Calculations on SmAuAs2 [Pnma] with DFT (r2SCAN) yield a density of 9.65 g/cm³, an energy above competing phases of 55 meV/atom and a states at Fermi level of 0.11 per eV per atom.
Calculations on Mg4ZnSe5 [Cmc21] with DFT (r2SCAN) yield a density of 3.62 g/cm³, an energy above competing phases of 7 meV/atom and a cohesive energy of 3.44 eV/atom.
Calculations on P8Te3 [R-3m] with r²SCAN+D4 yield a density of 4.58 g/cm³, an energy above competing phases of 218 meV/atom and a states at Fermi level of 0.34 per eV per atom.
Calculations on Ba5Pd2Au5 [C2/m] with DFT (r2SCAN) yield a density of 8.62 g/cm³, an energy above competing phases of 22 meV/atom, a cohesive energy of 3.68 eV/atom and a states at Fermi level of 0.51 per eV per atom.
With DFT (r2SCAN), we obtain for InSnO3 [P-31m] a density of 5.45 g/cm³, an energy above competing phases of 175 meV/atom and a cohesive energy of 4.40 eV/atom.
With DFT (r2SCAN), we obtain for BaAu3Cd2 [Cmcm] a density of 10.59 g/cm³, an energy above competing phases of 7 meV/atom, a cohesive energy of 2.93 eV/atom and a states at Fermi level of 0.39 per eV per atom.
With DFT (r2SCAN), we obtain for HfTa3Ga2 [Fmm2] a density of 13.77 g/cm³, an energy above competing phases of 21 meV/atom, a cohesive energy of 6.34 eV/atom and a states at Fermi level of 0.51 per eV per atom.
With DFT (r2SCAN), we obtain for NdRe2Ge2 [C2/m] a density of 11.56 g/cm³, an energy above competing phases of -3 meV/atom and a states at Fermi level of 0.33 per eV per atom.
Calculations on CsZnTiOF5 [Imma] with r²SCAN+rVV10 yield a density of 4.34 g/cm³, an energy above competing phases of 25 meV/atom and a cohesive energy of 4.84 eV/atom.
With r²SCAN+U, we obtain for CoMnV4O12 [C2/m] a density of 4.20 g/cm³ and an energy above competing phases of 0 meV/atom.
Calculations on MgTaB4 [P6/mmm] with DFT (r2SCAN) yield a density of 7.35 g/cm³, an energy above competing phases of 36 meV/atom, a cohesive energy of 6.25 eV/atom and a states at Fermi level of 0.28 per eV per atom.
Calculations on CuTi4Se8 [C2/m] with r²SCAN+rVV10 yield a density of 5.55 g/cm³, an energy above competing phases of 5 meV/atom, a cohesive energy of 4.69 eV/atom and a states at Fermi level of 0.42 per eV per atom.
With DFT (r2SCAN), we obtain for Ti3ZnO [P4/mbm] a density of 5.51 g/cm³, an energy above competing phases of 42 meV/atom, a cohesive energy of 4.93 eV/atom and a states at Fermi level of 0.45 per eV per atom.
Calculations on Li4Ti5V3O16 [P2/m] with r²SCAN+U yield a density of 3.81 g/cm³ and an energy above competing phases of 3 meV/atom.
Calculations on LaIrP [I41md] with DFT (r2SCAN) yield a density of 9.72 g/cm³, an energy above competing phases of 36 meV/atom, a cohesive energy of 6.13 eV/atom and a states at Fermi level of 0.54 per eV per atom.
Calculations on CuC2S2O6F6 (copper(II) triflate) [P-1] with r²SCAN+U+rVV10 yield a density of 2.89 g/cm³ and an energy above competing phases of 129 meV/atom.
With DFT (r2SCAN), we obtain for FeCoB [Fmmm] a density of 7.89 g/cm³, an energy above competing phases of 45 meV/atom, a cohesive energy of 5.39 eV/atom and a states at Fermi level of 0.51 per eV per atom.
Calculations on Zr4GeSb3 [Pm-3m] with DFT (r2SCAN) yield a density of 6.97 g/cm³, an energy above competing phases of 145 meV/atom, a cohesive energy of 4.97 eV/atom and a states at Fermi level of 0.58 per eV per atom.
Calculations on SrPd2Zn3 [P6/mmm] with r²SCAN+rVV10 yield a density of 7.60 g/cm³, an energy above competing phases of -16 meV/atom, a cohesive energy of 3.18 eV/atom and a states at Fermi level of 0.42 per eV per atom.
Calculations on La3SiN4F [Pnma] with DFT (r2SCAN) yield a density of 6.51 g/cm³, an energy above competing phases of -25 meV/atom and a cohesive energy of 6.11 eV/atom.
Calculations on Mg2GeSiAs4 [I-4] with r²SCAN+rVV10 yield a density of 3.92 g/cm³, an energy above competing phases of 6 meV/atom and a cohesive energy of 3.47 eV/atom.
Calculations on Rh2O3(II)-type indium oxide with DFT (r2SCAN) yield a density of 7.47 g/cm³, an energy above competing phases of 39 meV/atom and a cohesive energy of 4.46 eV/atom. In the lab, In2O3 (Ia-3) shows a density of 7.12 g/cm³ (bulk) and a cohesive energy of 4.46 eV per atom (heats of formation).
Calculations on MgHfN2 [R-3m] with DFT (r2SCAN) yield a density of 8.54 g/cm³, an energy above competing phases of 13 meV/atom and a cohesive energy of 6.08 eV/atom.
With DFT (r2SCAN), we obtain for PrNiSb [P63/mmc] a density of 7.70 g/cm³, an energy above competing phases of 51 meV/atom and a states at Fermi level of 0.44 per eV per atom.